RPA, on RPBE's structures gives tetragonal Rh6 Sn1 U1(001) surface (P4/mmm) an adsorption energy of CO in the RPA of -1.48 eV.

RPA, on RPBE's structures predicts that the (10-11) surface of Ta2NbN3 (P-6) has an adsorption energy of CO in the RPA of -1.22 eV.

RPA, on RPBE's structures gives tetragonal N1 Ta1 Zr1(001) surface (P4/nmm) (sites: 1) an adsorption energy of CO in the RPA of -0.44 eV.

RPA, on RPBE's structures gives tetragonal Ag2 Ni1 Y2(001) surface (I4/mmm) (sites: 2) an adsorption energy of CO in the RPA of -0.21 eV and an adsorption energy of H less that of CO in the RPA of 0.18 eV.

RPA, on RPBE's structures predicts that CaF2-type NiSi2(111) surface has an adsorption energy of CO in the RPA of 0.32 eV.

RPA, on RPBE's structures predicts that rhombohedral Au1 Pt3(0001) surface (R-3m) has an adsorption energy of CO in the RPA of -1.39 eV.

RPA, on RPBE's structures predicts that the (111) surface of LaRu2C2 (Fddd) has an adsorption energy of CO in the RPA of -1.30 eV.

RPA, on RPBE's structures predicts that tetragonal Ir2 Zn1 Zr1(111) surface (P4/mmm) (sites: 2) has an adsorption energy of CO in the RPA of -1.76 eV.

RPA, on RPBE's structures predicts that the (100) surface of RhInSn (Fmmm) (sites: 2) has an adsorption energy of CO in the RPA of -0.89 eV.

RPA, on RPBE's structures gives NiAs-type PtSn(10-10) surface (sites: 2) an adsorption energy of CO in the RPA of -0.06 eV.

RPA, on RPBE's structures gives the (001) surface of Rh2InPb3 (Fmm2) (sites: 2) an adsorption energy of CO in the RPA of -0.88 eV.

RPA, on RPBE's structures predicts that the (001) surface of TaNiPd4Au4 (Amm2) has an adsorption energy of CO in the RPA of -0.32 eV.

RPA, on RPBE's structures gives tetragonal Mo1 N5 Ti4(001) surface (I4/m) (sites: 2) an adsorption energy of CO in the RPA of -1.16 eV.

RPA, on RPBE's structures predicts that trigonal Ir2 Pt1(0001) surface (P-3m1) (sites: 2) has an adsorption energy of CO in the RPA of -1.12 eV.

RPA, on RPBE's structures predicts that tetragonal Al1 Hf1 Ir4 Na1 Si2(001) surface (P4/mmm) (sites: 2) has an adsorption energy of CO in the RPA of 0.01 eV.

RPA, on RPBE's structures predicts that rhombohedral Ge1 In1 Ni3 S2(0001) surface (R-3m) (sites: 2) has an adsorption energy of CO in the RPA of -0.17 eV.

RPA, on RPBE's structures gives trigonal Mg2 Rh3 Sc1(11-20) surface (P-3m1) an adsorption energy of CO in the RPA of -1.83 eV.

RPA, on RPBE's structures predicts that tetragonal Al2 Ti1 Zn1(111) surface (P4/mmm) (sites: 2) has an adsorption energy of CO in the RPA of -1.20 eV.

RPA, on RPBE's structures predicts that hexagonal C2 Ga2 V3(0001) surface (P63/mmc) (sites: 2) has an adsorption energy of CO in the RPA of -0.14 eV.

RPA, on RPBE's structures gives tetragonal Au1 Ti1 W2(001) surface (P4/nmm) (sites: 2) an adsorption energy of CO in the RPA of -0.29 eV.

the study of adsorption in the RPA (on RPBE's orbitals and r2SCAN's structures) gives the (110) face of VO2(R) (sites: 1) an adsorption energy of CO in the RPA of -0.36 eV.

RPA, on RPBE's structures gives K2NiF4-type Sr2TiO4(001) surface (sites: 1) an adsorption energy of CO in the RPA of 0.05 eV.

RPA, on RPBE's structures predicts that hexagonal C1 Mo2 Nb3 Si3(10-10) surface (P63/mcm) (sites: 2) has an adsorption energy of CO in the RPA of -1.21 eV.

RPA, on RPBE's structures predicts that hexagonal Na2 Nb3 O6(0001) surface (P63/mcm) (sites: 2) has an adsorption energy of CO in the RPA of -0.13 eV.

RPA, on RPBE's structures predicts that the (100) surface of Pt4Bi3Sb5 (P1) has an adsorption energy of CO in the RPA of -0.52 eV.

RPA, on RPBE's structures predicts that the (010) surface of Mg2Rh2Hg (Cmcm) (sites: 2) (remark: relaxed again to a volume 8% larger than its try's) has an adsorption energy of CO in the RPA of -0.05 eV.

RPA, on RPBE's structures gives rhombohedral Pt3 Te8(10-11) surface (R-3) (remark: relaxed again to a volume 8% larger than its try's) an adsorption energy of CO in the RPA of -0.35 eV.

RPA, on RPBE's structures gives the (001) surface of Ru3PtAl4 (Pmmm) an adsorption energy of CO in the RPA of -1.85 eV.

RPA, on RPBE's structures predicts that trigonal Mg1 Rh2 Sn2(11-20) surface (P-3m1) (sites: 2) has an adsorption energy of CO in the RPA of -1.27 eV.

RPA, on RPBE's structures gives tetragonal Hf1 In2 Pt5(001) surface (I4/mmm) (sites: 2) an adsorption energy of CO in the RPA of -0.04 eV.

RPA, on RPBE's structures predicts that orthorhombic Au7 Ir3 Zr5(001) surface (Cmcm) has an adsorption energy of CO in the RPA of -1.67 eV.

the study of adsorption in the RPA (on RPBE's orbitals and r2SCAN's structures) predicts that orthorhombic B3 Hf1 Sn1 Ta1(010) surface (Cmcm) (sites: 1) has an adsorption energy of CO in the RPA of -0.06 eV.